DFT results

scalar-relativistic r2SCAN gives the Cd–Os pair (neutral atoms, isolated) (lowest electronic state found) a ΔE from the lowest to the next-lowest electronic configuration found at R = 1.1 Å of 0.26 eV, a ΔE from the lowest to the next-lowest electronic configuration found at R = 1.2 Å of 0.02 eV, a ΔE from the lowest to the next-lowest electronic configuration found at R = 1.3 Å of 0.29 eV, a ΔE from the lowest to the next-lowest electronic configuration found at R = 1.4 Å of 0.24 eV, a ΔE from the lowest to the next-lowest electronic configuration found at R = 1.5 Å of 0.07 eV and a ΔE from the lowest to the next-lowest electronic configuration found at R = 1.6 Å of 0.13 eV.
TASK gives O interstitial near the o-HfO2(100)/a-SiO2 interface (6.2 Å into the amorphous SiO2 from interface 2, bonded to 2 Si at charge 0, bonded to 2 Si at charge -2) (remark: one site in one model; a metastable level in HSE06; the defect moves or rebonds away from this site; its depth differs with its charge; the same calculation in HSE06 missed its lab check) a Fermi energy, from the orthorhombic HfO2 VBM, at which charge states 0 and -1 are equally stable of 2.14 eV and a Fermi energy, from the orthorhombic HfO2 VBM, at which charge states -1 and -2 are equally stable of 1.70 eV.
scalar-relativistic MP2 gives an isolated pair of neutral C and Cr atoms (lowest electronic state found, relative to the separate atoms) (remark: not checked against measurements) an interaction energy at a separation of 1.4 Å of -2.632 eV.
r2SCAN on rescaled PBEsol geometries gives a freestanding 4.07 nm thick membrane with (111) surface orientation, made of platinum (Pt) (space group Fm-3m) (18 atomic layers, 300 K, current along [1-21]) (remark: not checked against measurements) a ballistic conductance per unit width at E − EF = -0.2 eV of 94.3 G₀/nm, a ballistic conductance per unit width at E − EF = -0.1 eV of 96.4 G₀/nm, a ballistic conductance per unit width at E − EF = +0.1 eV of 77.0 G₀/nm and a ballistic conductance per unit width at E − EF = +0.2 eV of 65.1 G₀/nm.
PBEsol on r2SCAN geometries gives Mg diffusing by the vacancy mechanism in nickel monoaluminide (NiAl) (space group Pm-3m) (on Al's site, paired with a vacancy of Al) (remark: not checked against measurements; an upper bound; activation energies built on it missed their lab check) an activation energy for migration in three dimensions of 2.07 eV and a highest saddle-point energy for solute jumps, relative to the most stable solute–vacancy pair of 1.66 eV.
r2SCAN+rVV10 gives perovskite SrTiO3 with 4 Ba for Sr in 8 formula units (one quasi-random cell, (111) film at +2% biaxial strain, space group Cc, pseudocubic axes a ≤ b ≤ c) (remark: not checked against measurements; for one orientation of the dopants; the cell is polar, so this may be a frozen ferroelectric's response; omits the quantum motion that keeps real SrTiO3 non-polar; includes local shifts around the defects) an ionic polarization P_ion (nominal charges) of 26.0 μC/cm2.
r2SCAN with half a core hole predicts that an O atom (neighbours In at 2.05 Å (which has 5 O), In at 2.11 Å (6 O), In at 2.15 Å (6 O)) in amorphous indium gallium oxide with an atomic In:Ga ratio of 3:1 (defect-free, quenched sample 1, 1 eV broadening, energy scale calibrated to ZnO's measured peak) (remark: such values missed their lab check; a learned potential made the glass) has a X-ray absorption onset E_onset at the O K edge (0.25 Mb criterion) of 531.47 eV, a centre of gravity of the oxygen K-edge X-ray absorption spectrum over 528–548 eV of 538.33 eV, an energy of the 1st of 3 peaks in the oxygen K-edge X-ray absorption spectrum of 533.6 eV, an energy of the 2nd of 3 peaks in the O K-edge XANES of 536.8 eV and an O K-edge absorption peak energy (3rd of 3 peaks) of 539.2 eV.
r2SCAN+rVV10 predicts that the reaction S-H* + HfCl4 → S-HfCl3* + HCl (first ligand exchange) on Ge(100)-(2×1), with one SH and one H on each dimer, and every SH on the same side of the row (1.28 nm² cell) has a new Hf-S bond length in the product of 2.41 Å.
r2SCAN+rVV10 gives the reaction O-H* + Ru(EtCp)2 → O-Ru(EtCp)* + EtCpH (Ru(EtCp)2 = bis(ethylcyclopentadienyl)ruthenium) at a full inhibitor layer of butanal (bound by butanal + H* → C4H9O*; 3.0 per nm²), less one molecule per cell, on hydroxylated monoclinic ZrO2(-111), with 4.5 bridging OH per nm² (1.33 nm² cell) (remark: not checked against measurements; the separated products may be too high) an overall energy change of reaction from isolated reactants to isolated products of 1.57 eV.
r2SCAN predicts that orthorhombic Pca2_1 ZrO2 with Al and Ce on 6.25% and 3.12% of the cation sites and compensating V_O on 1.56% of the O sites (stress-free, one quasi-random Zr29Al2CeO63 cell) (remark: not checked against measurements) has a unit-cell dimension a of 5.282 Å, a unit-cell dimension along the b axis of 5.066 Å and a c of 5.083 Å.
a mean-field microkinetic model on rev-vdW-DF2 (worse than guessing on published processes) gives thermal atomic layer deposition of Mo on Mo(110) from Mo(C6H6)(CO)3 and O2, with Mo(C6H6)(CO)3 dosed first (doses: 10 Pa for 2 s then 100 Pa for 10 s, with 5 s purges) (remark: this model missed its lab check; the model has no sink for the precursor's carbon, so any that stays limits growth; saturation is unsure, as dense layers rebuild the surface; no growth of Mo, with solid MoO2 favoured; that may be false, as this functional puts deposition too far uphill; the lack of growth may be false, as a ligand can't leave in the model) a net Mo atom uptake per ALD cycle at 100 °C of 0.00 atoms/nm² and a net Mo atom uptake per ALD cycle at 200 °C of 0.00 atoms/nm².
TASK on r2SCAN geometries predicts that SnO2 (P42/mnm) with W on 6.25% of the Sn sites (1.7×10²¹ cm⁻³) (periodic array of neutral dopants, at the undoped r2SCAN lattice, no spin-orbit coupling) (remark: the same calculation in HSE06 missed its lab check; dopant states pin the Fermi level, so the carrier count is an estimate) has a computed doping-induced band gap change between the host-like band edges of 0.176 eV.